Simulation summary

trigonal CuZnO2 in P3m1, Ga at the Zn position, 11.1% Ga doping; LDA; density of states within about 0.4 eV of the Fermi level 0.636 states/eV per atom
Co3NiGeSi3 in R3; optB86b-vdW; density of states within about 0.4 eV of the Fermi level 0.352 states/eV per atom
α-TiPt, (001) surface, 19.3 Å slab; r²SCAN; density of states within about 0.2 eV of the Fermi level 0.869 states/eV per atom
tetragonal ordered SrHf0.5Ti0.5O3 in I4/m, Ga at the Ti position, 1 out of 4; PBEsol (remark: doubtful); net spin moment of the cell 0.499 μB; largest spin moment on one atom 0.034 μB
trigonal Sc2InN3 in P-3m1, Al at the In position, 1 out of 6; PBE; substitution energy -2.39 eV
monoclinic Ta3Nb4VC6N2 in Cm; PBEsol; formation energy -0.49 eV per atom
Mo3SeS5, sheet; PBEsol (remark: doubtful); electron affinity 3.91 eV
orthorhombic ordered Ge0.25Si0.75O2 in Cmmm, (010) surface, 9.1 Å slab; HSE06@PBE; electron affinity 4.90 eV
rhombohedral ordered Ga0.5Al0.5As in R3m, (11-20) surface, 6.0 Å slab; PBEsol; electron affinity 5.02 eV
orthorhombic ReCoP in Pnma, (010) surface, 7.6 Å slab; PBE; work function 5.04 eV
rhombohedral ordered Ge0.125Si0.875C in R3m; r²SCAN; theoretical widest gap near the Fermi level 1.720 eV; theoretical gap between filled and empty levels 1.720 eV
L10 NiFe, (101) surface, 6.2 Å slab; EAM (force field); surface energy 1.76 J/m²
tetragonal KInTe2 in I4/mcm, Cd at the In position, 1 out of 8; PBEsol; lattice constant a 8.496 Å; lattice constant c 7.344 Å; mean distance from the doped site to its 4 nearest neighbours 2.855 Å; change in volume per atom -0.641 %
orthorhombic Ba3ZrTi2O9 in Amm2, neutral Ba vacancy (site 1 of 2), 30-atom host supercell; PBEsol (remark: doubtful: the moment doesn't fit the electron count, so bands are partly filled on this k-mesh); theoretical widest gap near the Fermi level 2.561 eV; theoretical gap between filled and empty levels 0.000 eV
monoclinic ordered In0.5GaAl0.5O3 in Cm, neutral Al antisite on the Ga site (4-fold site), 30-atom supercell, elemental reference states; LDA (remark: doubtful: it includes the strain energy of another functional's geometry); formation energy -2.49 eV
TiP-type HfP, S at the P position (site 2 of 2), 1 out of 16; r²SCAN; density of states within about 0.4 eV of the Fermi level 0.288 states/eV per atom